{"compound": "reaction HfH(cyclo[CCHCHCHCH])(NH)Cl* → HfH(cyclo[CCHCHCHCH])(NH)* + Cl* on Hf/N-terminated HfN(100)", "method": "harmonic transition-state theory on r2SCAN+rVV10//rev-vdW-DF2", "remark": "the same calculation in rev-vdW-DF2 missed its lab check on barriers", "log₁₀ of the forward rate constant k_f (s⁻¹) at 200 °C": 8.2, "log₁₀ of the forward rate constant k_f (s⁻¹) at 300 °C": 8.9, "log₁₀ of the forward rate constant k_f (s⁻¹) at 400 °C": 9.4, "base-10 logarithm of the per-site reverse rate constant in s⁻¹ at 300 °C and unit coverages": 8.3}
{"compound": "the reaction RuOF4* → RuOF3* + F* on Ru(0001) precovered with 11.8 F per nm²", "system": "1.02 nm² cell", "method": "harmonic transition-state theory on optB88-vdW//rev-vdW-DF2", "remark": "the same calculation in rev-vdW-DF2 missed its lab check on clean surfaces' barriers; may be too fast, as any rise to the separated fragments isn't counted", "log₁₀ of the forward rate constant k_f (s⁻¹) at 200 °C": -2.1, "log₁₀ of the forward rate constant k_f (s⁻¹) at 300 °C": 0.0, "log₁₀ of the forward rate constant k_f (s⁻¹) at 400 °C": 1.4, "log10 of the probability of reaction per impinging gas molecule at 300 °C, provided the layer does not block it": -13.1}